Sr2IrAl3 [P63/mmc] was studied in DFT-r2SCAN, where its absorption of a small sphere in water (400 to 700 nm) equals 17 μm²/μm³ and its absorption of a small sphere in water (700 to 1350 nm) equals 6.6 μm²/μm³.
Within DFT-r2SCAN, Y3GeO2 [Immm] is found to have a field gradient Vzz (Ge) of 5.75 ×10²¹ V/m², a field gradient's asymmetry (Ge) of 0.77, a quadrupole coupling size (Ge) of 27.3 MHz, a highest NQR line (Ge) of 4.32 MHz, a field gradient Vzz (O) of 1.67 ×10²¹ V/m² and a field gradient's asymmetry (O) of 0.53.
CsRb2AlS3 [C2/m] was studied in r2SCAN+SOC, where its valence spin splitting equals 0.00 meV, its valence spin splitting coefficient α equals 0.00 eV Å, its conduction spin splitting equals 0.00 meV and its conduction spin splitting coefficient α equals 0.00 eV Å.
Within DFT-HSE06, monoclinic 6H-perovskite Ba3CaIr2O9 is found to have a calculated band gap of 1.00 eV.